Calculated properties

## tetragonal NpSbSe in P4/nmm, I_Se defect, substituted fraction x = 1/8
PBEsol results
lattice constant a: 4.132 angstrom
cell parameter along the c axis: 8.511 angstrom
⟨d_NN⟩ (dopant site, 5-fold coordination): 3.073 angstrom
relative change in mean atomic volume: 2.208 %

## rhombohedral Cd₄MgTe₅ in R3m, Br_Te defect (site 4 of 5), substituted fraction x = 1/20
r²SCAN results
lattice constant a: 4.642 angstrom
cell parameter along the c axis: 56.59 angstrom
⟨d_NN⟩ (dopant site, 4-fold coordination): 2.921 angstrom
relative change in mean atomic volume: 0.686 %

## trigonal PtSnHfS₆ in P3m1, Ti_Sn defect, substituted fraction x = 1/4
HSE06+D3 results
lattice constant a: 3.577 angstrom
cell parameter along the c axis: 17.33 angstrom
⟨d_NN⟩ (dopant site, 6-fold coordination): 2.457 angstrom
relative change in mean atomic volume: -1.049 %

## Pd4Au3Al in I4/mmm
r²SCAN results
lattice constant a: 4.129 angstrom
cell parameter along the c axis: 14.71 angstrom
ρ: 13.81 g/cc
mean NN distance: 2.731 angstrom
shortest interatomic distance d_min: 2.700 angstrom

## tetragonal ZnRh₂Ta in I4/mmm, Pt_Rh defect, substituted fraction x = 1/16
r²SCAN results
lattice constant a: 4.070 angstrom
cell parameter along the c axis: 7.027 angstrom
⟨d_NN⟩ (dopant site, 12-fold coordination): 2.765 angstrom
relative change in mean atomic volume: 0.311 %

## orthorhombic Pb₂SrF₆ in Immm
HSE06 results
lattice constant a: 4.177 angstrom
b-axis lattice constant: 5.908 angstrom
cell parameter along the c axis: 12.52 angstrom
ρ: 6.622 g/cc
mean NN distance: 2.535 angstrom
shortest interatomic distance d_min: 2.521 angstrom

## monoclinic AlIn₃As₂Sb₂ in Cm, Si_Sb defect (site 1 of 4), substituted fraction x = 1/8
r²SCAN results
lattice constant a: 28.83 angstrom
b-axis lattice constant: 4.351 angstrom
cell parameter along the c axis: 7.621 angstrom
⟨d_NN⟩ (dopant site, 4-fold coordination): 2.561 angstrom
relative change in mean atomic volume: -1.641 %

## hexagonal Zr₃MgC₂ in P6₃/mmc
r²SCAN results
lattice constant a: 3.345 angstrom
cell parameter along the c axis: 21.29 angstrom